Simulation summary

- low-density amorphous InGaZnO<sub>4</sub> (5.24 g/cm³), O atom (bonded to 2 Ga and 1 Zn; 2.81 Å from the defect) at an O vacancy holding one H (charge -1; as H on metal; the missing O was bonded to 2 In and 1 Zn; nearest metals In at 1.6 Å, In at 1.8 Å, Zn at 2.2 Å, Zn at 2.6 Å and In at 3.4 Å): LAK on r2SCAN geometries (remark: such values missed their lab check; a learned potential made the glass; metals trap two of the electrons, and in HSE06 such forms are almost never as stable as charge +1; the sign means little, as η is near 1) ¹⁷O C_Q 4.09 MHz